{"compound": "sulvanite Cu3VS4", "space_group": "P-43m", "system": "element: V", "method": "r2SCAN+U+V (U and V by linear response)", "largest moment of an atom by r2SCAN+U+V [μB]": 0.00}